Computed values

DFT-PBEsol predicts that Ni<sub>3</sub>B<sub>2</sub> (Immm) (remark: without LO-TO splitting) has a highest Γ-point phonon frequency of 760 cm⁻¹.